## O interstitial in amorphous In-Zn-O (In:Zn = 2:1), at the position where it settles into a peroxide moiety at charge 0, one O bridging In atoms at 2.21 and 2.37 Å, the other bridging In atoms at 2.18 and 2.18 Å
DD-PBE0 results
remark: a learned potential made the glass; not checked against measurements, and a related check on crystals missed; one site in one model; includes a lasting rearrangement of the glass
transition level below conduction band (0/-2): 0.86 eV
transition level above valence band (0/-2): 1.73 eV

## Cl on O's site in amorphous InGaZnO4 of low density (5.53 g/cm³), at an O site originally bonded to Ga at 1.85 Å, Zn at 1.93 Å, In at 2.14 Å
DD-PBE0 results
remark: a learned potential made the glass; not checked against measurements; one site in one model; one of its charges may have a lower form; the ion has left its site, so it's more like an interstitial near a neutral vacancy; includes a lasting rearrangement of the glass
transition level below conduction band (+1/-1): 0.05 eV

## O-site Cl in amorphous In-Ga mixed oxide ([In]:[Ga] = 1:5), 3-fold O site, pre-defect bonds to Ga of 1.87/1.91/1.92 Å
HSE06 results
remark: a learned potential made the glass; not checked against measurements; one site in one model; one of its charges may have a lower form; includes a lasting rearrangement of the glass
transition level below conduction band (+1/-1): -1.03 eV

## interstitial H in amorphous In-Ti oxide (In:Ti = 5:1), 155-atom sample no. 2
HISS results
remark: a learned potential made the glass; not checked against measurements
transition level below conduction band (+1/-1, between each charge's most stable site, counting only the hydride at -1): -0.68 eV
transition level below conduction band (+1/-1, between each charge's most stable site): -0.15 eV

## Mg on B's site beside a vacancy of N in free-standing monolayer h-BN
r²SCAN+rVV10 results
remark: the conduction band edge is a weakly bound state; such values missed their lab check
transition level below conduction band (+1/0): 5.55 eV
transition level below conduction band (0/-1): 1.35 eV

## interstitial hydrogen in amorphous indium silicon zinc oxide (In:Si:Zn = 3:1:2), N = 145 atoms, sample 3
r2SCAN results
remark: a learned potential made the glass; not checked against measurements; the RPA puts such levels lower in energy; the trap may ionise in a larger cell
transition level below conduction band (+1/-1, between each charge's most stable site): -0.54 eV